DFT results

When N replacing O near the interface of an amorphous SiO2 layer on amorphous InGaZnO4 (depth in a-InGaZnO4 = 6.5 Å, relative to interface 1) is calculated with HSE (remark: one site in one model; includes a wider rearrangement of the stack; a lower state of another sort isn't counted; an unsure charge correction; this method missed its lab check), the (+5/+4) charge transition level above the a-InGaZnO4 VBM is 1.61 eV.